1. Nb6WRh (Pm-3): r²SCAN free-carrier plasma frequency 3.84 eV, RMS Fermi velocity 3.46 ×10⁵ m/s, electrical resistivity times electron MFP 12.5 ×10⁻¹⁶ Ω m²
2. CaPd6Zn5 (Cmmm): r²SCAN n(Pd 4d) per atom summed over filled states 9.6, centre of gravity of the occupied Pd 4d states with respect to the Fermi energy -3.24 eV, n(Zn 3d) per atom summed over filled states 10, centre of gravity of the occupied Zn 3d states with respect to the Fermi energy -7.47 eV
3. K2CuCr2O8·2H2O (P-1): r²SCAN+U max. atomic-sphere spin moment ms 0.75 μ_B
4. orthorhombic Ca8SnN2 (Immm): r²SCAN+rVV10 single-crystal elastic constant C44 9.7 GPa, single-crystal elastic constant C55 36.6 GPa, single-crystal elastic constant C66 30.2 GPa
5. orthorhombic Cs2AgHgCl5 (Cmc2_1): r²SCAN+rVV10 V/N 31.5 Å³ per atom
6. tetragonal ZrNb4Mn5 (P4/mmm): r²SCAN Fermi-level DOS projected onto Zr 4d orbitals (per eV per Zr atom) 0.70, Fermi-level DOS projected onto Nb 4d orbitals (per eV per Nb atom) 0.39, Fermi-level DOS projected onto Mn 3d orbitals (per eV per Mn atom) 0.42
7. triclinic C6H9ClCuN2O4 (P-1): r²SCAN+rVV10 Pugh's ratio B/G 2.04, longitudinal speed of sound 4.20 km/s, speed of sound (transverse waves) 2.29 km/s, Debye velocity 2.55 km/s, Debye temperature θD 361 K, minimum lattice contribution to the thermal conductivity 1.1 W/m·K
8. BaPbHgO2Br2 (Cm): r²SCAN+rVV10 hull distance 0.0 meV per atom, atomisation energy per atom 3.75 eV/atom, density ρ 7.13 g/cc, DFT+SOC formation energy -1.610 eV/atom
9. tetragonal Y4AgIn3 (P4/mmm): r²SCAN calculated bandgap 0.00 eV
10. monoclinic FrCrV2O7 (P2/c): r²SCAN+U me* 7.50 m0
11. monoclinic KAgPu2Cl8 (P2/m): r²SCAN+U calculated minimum direct energy gap 2.01 eV, calculated fundamental gap including spin–orbit effects 1.83 eV
12. CuMnIrO6 (P-1): r²SCAN+U formation enthalpy -1.09 eV/atom